DFT results

At the HSE06 level, a neutral oxygen interstitial (O_i) in tetragonal O6TaTiV (P42nm) (36-atom cell) (remark: doubtful: the result may owe much to the strain of another method's geometry) shows a calculated largest energy gap near the Fermi level of 1.317 eV and a calculated highest occupied to lowest unoccupied eigenvalue gap of 0.664 eV. According to PBEsol, Ga2AlN2P (P63mc) has an elastic tensor component C33 of 279.2 GPa, an elastic tensor component C44 of 61.59 GPa, an isotropic Poisson ratio (VRH) of 0.278 and an empirical Vickers hardness estimate of 10.67 GPa. At the PET-OMat-S (machine-learned potential) level, a substitutional sulfur impurity at the selenium site (S_Se) (site 2 of 4) in trigonal Pt3Se8Ta (P-3m1) (1 in 24) (remark: doubtful: it includes the strain energy of another functional's geometry) shows a ΔE_sub of 0.1 eV. According to r²SCAN, Au substituting for Cu in Cu2CdGeTe4 (I-42m) (6.25% Au) has a unit-cell edge length a of 6.194 angstrom, a c-axis length of 12.02 angstrom, a mean dopant–neighbour distance over the 4 closest atoms of 2.715 angstrom and a volumetric strain based on volume per atom of 0.614 %. At the HISS level, the (11-20) surface of ZnInAsSe (R3m) (16.7 Å film) (remark: doubtful: it includes the strain energy of another functional's geometry) shows a surface energy γ of 0.5 J/m². According to r²SCAN+rVV10, neutral antisite sulfur on the platinum sublattice (S_Pt) (next to 5 Se and 1 Te) in monoclinic Pt4SSe4Te3 (Cm) (24-atom cell) has a N(E) within ~0.4 eV of EF of 0.260 states/eV per atom. According to vdW-DF2, LaNdNi4Ge2Sb2 (Imma) (remark: doubtful: it includes the strain energy of another functional's geometry) has a ΔHf of -0.4 eV/atom. According to HSE06, hexagonal Co2Ga3Ti3(10-10) surface (P-62m) (11.4 Å film) has a N(E) within ~0.2 eV of EF of 0.481 states/eV per atom. At the MS-B86bl level, the (001) surface of SnGe2 (Cmcm) (10.3 Å film, hydrogen-capped) shows a workfunction of 3.9 eV. According to r²SCAN, CuMnFe4O8 (F-43m) has a unit-cell edge length a of 8.468 angstrom. At the r²SCAN+SOC level, rhombohedral AlOZr6(11-20) surface (R-3) (8.4 Å film) shows a N(E) within ~0.2 eV of EF of 1.055 states/eV per atom. At the HSE06 level, a (100) film of Pt2Pd2Sn (about 9 Å thick ({100} on the underlying tetragonal axes), with Co for the outermost Pd) (remark: doubtful) shows a workfunction of 4.4 eV. According to r²SCAN+rVV10, cubic NV3Zn2(001) surface (P4132) (9.7 Å film) has a workfunction of 4.1 eV. According to PBEsol, Si substituting for In (site 5 of 5) in In5AlAs6 (Pm) (1 in 10) (remark: doubtful) has a ΔE_sub of 0.9 eV. According to HSE06+D3(BJ), a substitutional tantalum impurity at the indium site (Ta_In) in beta-indium(II) selenide (1 in 16) has a calculated highest occupied to lowest unoccupied eigenvalue gap of 0.604 eV, a total spin moment per cell of 2 μB and a maximum atom-resolved spin moment of 1.086 μB. According to r²SCAN+rVV10, tetragonal CoHf5Ru4(110) surface (P4/mmm) (9.1 Å film) has a surface energy γ of 2.7 J/m².